Calculated properties

WRhNi4 in F-43m was studied in MACE-MPA-0 (machine-learned potential), where its volume equals 12 Å³ per atom.